Computed values

## ZnSe (No. 160), (0001) plane strained biaxially by +1%
HSE06 results
calculated band gap: 2.3 eV
observed: unstrained ZnSe (F-43m): band gap = 2.69 eV

## Pb2Sn3HgTe6 (No. 12), [010] axis strained uniaxially by -2.4%
PET-MAD-S 1.6 (machine-learned potential) results
volume: 33 Å³/atom